Calculated properties

When VS (space group Cmcm) is calculated with DFT (r2SCAN), the magnetization M is 0.00 μB per atom.
When monoclinic Re2SCl12 (space group P21/m) is calculated with r2SCAN+rVV10, the mean atomic volume is 24.8 Å3/atom.
We ran GW (G0W0 from r2SCAN) on rhombohedral rhodium trifluoride (RhF3) (space group R-3c) and found that its computed bandgap is 2.89 eV.
When monoclinic Zn2Ca2P3 (space group C2/m) is calculated with DFT (r2SCAN), the stiffness coefficient c44 is 52.4 GPa, the stiffness coefficient c55 is 47.2 GPa, the stiffness coefficient c66 is 33.3 GPa, the stiffness coefficient c15 is -6.1 GPa, the stiffness coefficient c25 is 3.0 GPa and the stiffness coefficient c35 is -11.1 GPa.
We ran DFT (r2SCAN) on rhombohedral VK2Te3O12 (space group R-3m) and found that its computed minimum direct band gap is 0.70 eV and its computed E_g^SOC is 0.66 eV.
When monoclinic PaMg3Li2Se6 (space group C2/m) is calculated with DFT (r2SCAN), the average Bader charge of Li is 0.91 e, the average Bader charge of Mg is 1.69 e, the average Bader charge of Pa is 2.11 e and the average Bader charge of Se is -1.50 e.
We ran DFT (r2SCAN) on Ac2Sn2O7 (space group Fd-3m) and found that its band gap pressure coefficient is 55.2 meV/GPa, its computed ∂E_g/∂(ln V) is -9.01 eV, its computed logarithmic volume derivative of the minimum direct bandgap is -9.01 eV and its bulk modulus (K) is 163 GPa.
We ran DFT (r2SCAN) on TiRh8 (space group I4/mmm) and found that its heat of formation is -0.27 eV per atom.